At the r2SCAN meta-GGA level, NbNi3 (space group Pmmn) (-0.8% biaxial strain in the (010) plane) shows a density of states within about 0.2 eV of the Fermi level of 0.630 states/eV per atom, an energy relative to the unstrained cell of 2.032 meV/atom and a mean in-plane stress, positive in tension of -3.430 GPa. At the DFT (PBEsol) level, HfTiGe4 (space group Amm2) (+1.2% biaxial strain in the (001) plane) shows a calculated band gap of 0.00 eV. According to r2SCAN meta-GGA, ordered Si2.5GeSn0.5C (space group R3m) has a density of states within about 0.2 eV of the Fermi level of 0.208 states/eV per atom. According to HSE06 hybrid DFT, HfTaTi2N4 (space group Pmm2) has a density of states within about 0.2 eV of the Fermi level of 0.340 states/eV per atom. At the DFT (PBEsol) level, Ca2NI (space group P6_3/mmc) (at 0.5 GPa) shows a lowest optical phonon at the zone centre (negative if imaginary) of 53.29 cm⁻¹, a mean electronic relative permittivity of 5.869, a long-wavelength refractive index (mean over directions) of 2.423 and a birefringence (extraordinary less ordinary index) of 0.015. According to HSE06 hybrid DFT, V5Ir (space group Cmmm) has a lowest optical phonon at the zone centre (negative if imaginary) of 175.2 cm⁻¹. According to r2SCAN meta-GGA, Cs2Se (space group Fdd2) has a static permittivity of 8.1. According to sX-LDA, CsBeP (space group P6_3/mmc) has a calculated band gap of 0.64 eV. According to DFT (PBEsol), Sr4Sb2O (space group I4mm) (+1% uniaxial strain along [001]) has a lowest optical phonon at the zone centre (negative if imaginary) of 66.62 cm⁻¹. At the PBEsol+DMFT level, RhCu2Zn4 (space group I4/mmm) (on the lattice of RhPt2Zn4) shows a calculated band gap of 0.00 eV. According to DFT (PBEsol), Au2AgCoIn2 (space group P-4m2) (remark: not the ground state) has a lowest optical phonon at the zone centre (negative if imaginary) of 55.92 cm⁻¹. According to PET-MAD-S 1.6+D3(BJ) (machine-learned potential), Al5As2P3 (space group R3m) (+0.75% biaxial strain in the (0001) plane) has a volume of 21.4 Å³/atom. According to HSE06 hybrid DFT, TiCu2Al (space group Fm-3m) (+3% uniaxial strain along [110]) (remark: without LO-TO splitting) has a top optical phonon of 306 cm-1. At the HSE06 hybrid DFT level, ZrTiPd (space group P4/nmm) (-0.8% biaxial strain in the (001) plane) shows a density of states within about 0.2 eV of the Fermi level of 0.630 states/eV per atom, an energy relative to the unstrained cell of 1.171 meV/atom and a mean in-plane stress, positive in tension of -1.046 GPa. At the rVV10 level, Hf2TiSe3S3 (space group P1) shows a bulk modulus of 38 GPa. At the r²SCAN+rVV10 level, La2MnO4 (space group I4/mmm) (at 16 GPa) shows a largest spin moment on one atom of 2.764 μB. At the r²SCAN+rVV10 level, Co2C (space group Pnnm) shows a calculated band gap of 0.00 eV. According to DFT-LDA, rock salt ZnO (space group Fm-3m) (+1.5% uniaxial strain along [001]) has a calculated smallest direct gap of 2.166 eV. In experiments on unstrained ZnO (P63mc), the band gap is 3.3 eV (298 K). According to DFT (PBEsol), ordered Cs0.75Rb1.25Te (space group Pm) (remark: without LO-TO splitting) has a top optical phonon of 96 cm-1. According to r2SCAN meta-GGA, MgCN2 (space group R-3m) (-1.6% uniaxial strain along [11-20]) has a volume of 10.7 Å³/atom. According to PBEsol+SOC, Ag2Sn3 (space group P-3m1) has a density of states within about 0.2 eV of the Fermi level of 0.436 states/eV per atom. According to DFT (PBEsol), Cs2BaPtO4 (space group I-4m2) has an energy of formation of -1.40 eV/atom. According to WC, Zn4HgSeTe4 (space group I-4) (remark: doubtful: it includes the strain energy of another functional's geometry) has an energy of formation of -0.31 eV/atom. According to DFT (PBEsol), ordered Mg0.25Cd0.25Zn0.5S (space group P-42m) has a hole mass (harmonic mean over directions) of 0.421 m_e, a shear modulus (Hill average) of 24.20 GPa, a Young's modulus (Hill average) of 64.92 GPa, an elastic constant C11 of 85.03 GPa and an elastic constant C12 of 58.13 GPa.